Relaxed structures from a DFT study of the reaction MoOBr* → MoBr* + O* on Si-terminated Mo3Si(110) precovered with 8.9 O per nm²

They can include metastable forms and reference structures, such as a clean host or a free molecule. Learned potentials proposed many of the starting structures, and made any amorphous part.

A slab (Mo48O12Si24), relaxed in rev-vdW-DF2 with the first 32 atoms held:
84
Lattice="11.9807 0 0 -3.9936 11.2955 0 0 0 22.5" pbc="T T F"
Si 5.99 0 6
Si 9.984 1.412 6
Si 1.997 2.824 6
Si 5.99 4.236 6
Si -1.997 5.648 6
Si 1.997 7.06 6
Si 5.99 8.472 6
Si -1.997 9.884 6
Mo 0.499 0.706 6.865
Mo 3.494 0.706 6.865
Mo -0.499 3.53 6.865
Mo 8.486 3.53 6.865
Mo 4.493 6.354 6.865
Mo 7.488 6.354 6.865
Mo 0.499 9.178 6.865
Mo 3.494 9.178 6.865
Mo 7.987 0.706 7.729
Mo 5.99 2.118 7.729
Mo 3.994 3.53 7.729
Mo 1.997 4.942 7.729
Mo 0 6.354 7.729
Mo -1.997 7.766 7.729
Mo 7.987 9.178 7.729
Mo 5.99 10.589 7.729
Mo 1.498 2.118 8.594
Mo 10.483 2.118 8.594
Mo 6.489 4.942 8.594
Mo 9.485 4.942 8.594
Mo 2.496 7.766 8.594
Mo 5.491 7.766 8.594
Mo -1.498 10.589 8.594
Mo 1.498 10.589 8.594
Si 3.993 5.633 9.428
Si 7.997 7.062 9.447
Si 3.984 1.405 9.478
Si 7.992 2.827 9.468
Si -0.011 4.236 9.451
Si 0.021 8.485 9.489
Si 3.98 9.89 9.469
Si -3.989 11.291 9.465
Mo 6.541 0.739 10.334
Mo 5.478 3.466 10.315
Mo 2.552 3.557 10.316
Mo 1.479 6.277 10.315
Mo -1.464 6.407 10.326
Mo -2.497 9.122 10.339
Mo 6.564 9.199 10.298
Mo 9.469 0.629 10.372
Mo -0.08 2.171 11.141
Mo 5.912 6.398 11.118
Mo 3.958 7.8 11.113
Mo 1.885 0.763 11.196
Mo 9.886 3.589 11.177
Mo 7.908 5.039 11.176
Mo -0.064 10.679 11.191
Mo 1.926 9.165 11.272
Mo 0.453 4.905 12.082
Mo 3.527 4.928 12.14
Mo 4.424 2.163 12.189
Mo 7.432 2.239 12.16
Mo -0.487 7.778 12.184
Mo 8.414 7.794 12.178
Mo 4.558 10.584 12.232
Mo 7.466 10.553 12.187
Si 1.825 2.908 12.729
Si 5.941 4.374 12.719
Si -1.962 5.586 12.733
Si 2.166 6.906 12.735
Si 5.832 8.446 12.715
Si -1.888 9.89 12.737
Si 2.039 11.23 12.722
Si 10.157 1.511 12.784
O 9.174 2.757 13.246
O 1.283 8.241 13.243
O 4.521 0.312 13.263
O 8.516 5.948 13.273
O -2.763 11.171 13.269
O 10.069 0.082 13.62
O 7.352 0.471 13.567
O 6.014 2.927 13.579
O 3.238 3.232 13.589
O -0.614 6.035 13.591
O -1.969 8.48 13.6
O 7.227 8.831 13.58
